Crystal	Space group	Case	Method	Remark	E_f [eV]
Sc8Se	P-62m	neutral Sc interstitial, 27-atom cell, Se-rich	DFT-LDA	doubtful: it includes the strain energy of another functional's geometry	2.06
rhombohedral InGa₃Al₃As₇	R3m	neutral As_Al defect (site 3 of 3), 42-atom cell, from the pure elements	DFT (PBEsol)	doubtful: it relaxed to a cell whose proportions differ from the given one's by over 8%	2.17
trigonal La₃RhPt₂Sn₃	P31m	neutral V_Sn defect, 27-atom cell, from the pure elements	DFT (PBEsol)	-	2.63
cubic K₄Ta₃BiO₁₂	Im-3m	neutral Neᵢ defect, 40-atom cell, from the pure elements	DFT (r2SCAN)	-	3.10